Computed values

| formula | symmetry | system | theory | remark | result |
|---|---|---|---|---|---|
| TiTe4 | P4/mcc, No. 124 | - | PBEsol+SOC | - | density of states within about 0.4 eV of the Fermi energy 0.340 states/eV per atom |
| Y5Sb3 | P63/mcm, No. 193 | Pb substitutional on Sb, substituted fraction x = 1/12 | r2SCAN+SOC | - | density of states within about 0.4 eV of the Fermi energy 0.720 states/eV per atom |
| ordered AlAs0.875Sb0.125 | Cm, No. 8 | neutral O at an interstitial site, 48-atom cell, μi = μi(pure element) | r2SCAN | - | E_f -1.70 eV |
| (101)-oriented ZrNb4Mn5 surface | P4/mmm, No. 123 | 6.0 Å slab | HSE12s | doubtful: it includes the strain energy of another functional's geometry | surface formation energy 0.17 J m-2 |
| (11-20)-oriented Ba2In6Sn surface | P-3m1, No. 164 | 13.5 Å slab | SG4 | - | vacuum work function 3.55 eV |
| ordered Rb0.5Na2.5As | Immm, No. 71 | neutral As vacancy, simulation box of 32 atoms | Hartree-Fock | doubtful | total magnetic moment per cell 1 μB |
| (100)-oriented Ta5Au surface | Cmmm, No. 65 | 5.1 Å slab | r2SCAN | - | surface formation energy 2.77 J m-2 |
| Sc2PtPd | Fm-3m | - | vdW-DF-cx | - | density of states within about 0.2 eV of the Fermi energy 0.676 states/eV per atom; ⟨vF⟩ 5.625 10⁵ m/s |
| ScHf6N8 | Fm-3m, No. 225 | neutral Sc on the Hf site, simulation box of 30 atoms | HSE06 | - | density of states within about 0.4 eV of the Fermi energy 0.124 states/eV per atom |
| NbVIr6 | P-6m2, No. 187 | - | MACE-MPA-0 (machine-learned potential) | - | transverse acoustic velocity vT in polycrystalline form 3.021 km/s; Debye temperature from elastic wave velocities 410.2 K |
| (010)-oriented CoPt2Cu4 surface | Immm, No. 71 | 7.2 Å slab | PBEsol | - | vacuum work function 4.94 eV |
| Al2Sn2Si2O11 | P-1, No. 2 | - | rev-vdW-DF2 | doubtful: the cell and its end members may not have kept one structure | Al2Si4O11–Al2Sn4O11 mixing energy (P-1 endmembers as reference) 94.38 meV atom⁻¹ |
| Ag2GeTe3 | Imm2 | (010) surface, 13.1 Å film | LDA | - | vacuum work function 5.10 eV |
| Ru6Pt | R-3m, No. 166 | - | PBEsol | without LO-TO splitting | highest-frequency Γ mode without LO–TO splitting 239 1/cm |
| YCuIn | P31m, No. 157 | Fe substitutional on Cu (next to 3 In and 6 Y), substituted fraction x = 1/9 | r2SCAN | - | density of states within about 0.4 eV of the Fermi energy 0.474 states/eV per atom; electron spin polarization in an energy window around EF -7.90 %; total magnetic moment per cell 2.019 μB; largest atomic spin magnetic moment 2.698 μB |
| YRh3B2 | P6/mmm, No. 191 | - | SOGGA | - | density of states within about 0.4 eV of the Fermi energy 0.388 states/eV per atom |
| AgAuP2O4 | Pm, No. 6 | - | HSE06+D3(BJ) | doubtful: it includes the strain energy of another functional's geometry | E_form -1.12 eV/atom |
| Sc4FeCo3 | I4/mmm | (100) surface, 8.7 Å film | PET-OMat-S (machine-learned potential) | - | surface formation energy 1.56 J m-2 |
| (11-20)-oriented Nb3WC4 surface | R-3m, No. 166 | 7.8 Å slab | WC | - | vacuum work function 3.84 eV |
| Li3TaO4 (lithium orthotantalate) | I-43m, No. 217 | neutral O vacancy (next to 3 Li and 3 Ta), simulation box of 32 atoms | DD-r2SCANH | - | computed energy gap between occupied and unoccupied states 3.714 eV |
| (010)-oriented Ag2In surface | Pnma, No. 62 | 8.4 Å slab | r2SCAN+SOC | doubtful | density of states within about 0.2 eV of the Fermi energy 0.295 states/eV per atom |
| MgLaNi2Si2 | P-3m1 | (11-20) surface, 8.2 Å film | WC | - | vacuum work function 3.54 eV |
| LaYPdCu | F-43m, No. 216 | - | PBEsol | - | ν (Hill average) 0.369; longitudinal wave speed cL in a polycrystal 3.794 km/s; transverse acoustic velocity vT in polycrystalline form 1.730 km/s; Debye temperature from elastic wave velocities 207.0 K |
| V10Mn | C2/m | (100) surface, 20.6 Å film | r2SCAN+rVV10 | - | surface formation energy 3.30 J m-2 |